Calculated properties

AuCuS (Cmcm) by N12 => calculated direct gap E_g,dir 0.671 eV
KNaPH (P3m1) by r²SCAN => calculated direct gap E_g,dir 1.883 eV